{"formula": "Al6P2AsSb3", "sg": "P3m1", "xc": "DFT-PBEsol", "E_form [eV/atom]": -0.26}
{"formula": "SnGe3Si6", "sg": "I-4m2", "case": "-2% uniaxial strain along [110]", "xc": "DFT-r2SCAN", "strain energy per atom [meV atom⁻¹]": 3.104, "uniaxial tensile stress (negative in compression) [GPa]": -2.212}
{"formula": "tetragonal MgHgTe2", "sg": "I-42d", "xc": "DFT-HSE06", "E_form [eV/atom]": -0.65}
{"formula": "hexagonal Ti4In3", "sg": "P6/mmm", "xc": "DFT-r2SCAN", "remark": "without LO-TO splitting", "maximum zone-center phonon frequency (no LO-TO splitting) [cm⁻¹]": 274}